Compound; Space group; Functional; Formation energy [eV/atom]
orthorhombic Zr3NbTi4Si8; Pmm2; PET-OMat-S (machine-learned potential); -0.50
hexagonal Hf2Ti2AlN3; P6_3/mmc; r²SCAN; -1.64